Compound  Space group  System  Theory  Theoretical band gap [eV]
monoclinic In3Ga3S2Se4  #8  isolated sheet, 2L  HSE06@PBE  1.8